Computed values

Within PBEsol (partly with r²SCAN force constants) + T-matrix and Boltzmann transport, the Sr$_{\mathrm{C}}$ defect in C in No. 227 (charge state +1, 3 unpaired electrons, free-carrier scattering neglected, defect concentration 1 × 10²⁰ cm⁻³) (remark: the same calculation in r2SCAN missed its lab check on dopants that give free carriers; leaves out scattering by the defect's spin or reorientation; from a small supercell, whose images affect the defect strongly) is found to have a LTC at room temperature with the defect modelled solely by its mass difference ΔM of 572 W m⁻¹ K⁻¹ and a lattice thermal conductivity at room temperature with defect scattering from force-constant changes only of 524 W m⁻¹ K⁻¹.

Within PBEsol, Ar$_{\mathrm{i}}$ migration in anatase TiO$_2$ (path: the lowest for long-range travel, charge 0) (remark: a rival form or path lies close; not checked against measurements) is found to have a minimum eigenvalue of ΔP$_{ij}$ = P$_{ij}$(saddle) − ⟨P$_{ij}$(ground state)⟩, averaged over orientations, P being the elastic dipole tensor (positive for expansion) of -5.3 eV, a ΔP$_2$ (ΔP$_1$ ≤ ΔP$_2$ ≤ ΔP$_3$), principal values of the saddle-point elastic dipole minus the orientation-averaged ground-state dipole, positive = expansive of 7.9 eV and a maximum eigenvalue of the elastic dipole difference P$_{saddle}$ − ⟨P$_{gs}$⟩, with ⟨ ⟩ the average over orientations (positive = expansive) of 16.5 eV.

Within rev-vdW-DF2, MoF$_6$* + Si* → MoF$_5$* + SiF* on Mo(321) predosed to 5.4 Si per nm² (slab area 1.11 × 10⁻¹⁴ cm² per cell) (remark: this method missed its lab check on clean surfaces' barriers; the barrier may be too low, as DFT didn't follow the whole path; DFT didn't follow the whole path) is found to have an activation energy relative to the separately adsorbed reactants of 0.53 eV.

polar orthorhombic ZrO$_2$ (space group 29) with cation-site Lu at 6.25% and compensating O vacancies on 1.56% of the O sublattice (film orientation (001), biaxial strain +2%, one Zr$_{30}$Lu$_2$O$_{63}$ SQS, switching path: uniform, via Pbcm, oxygen through the cation planes) was studied in r²SCAN+rVV10 (remark: not checked against measurements), where its ferroelectric switching barrier equals 141.9 meV per formula unit, its reaction energy of polarization switching, E$_{final}$ − E$_{initial}$, without dopant rearrangement equals 2.4 meV per formula unit and its half of the polarisation reversal 2P_s along the c-axis equals 68.9 μC cm⁻².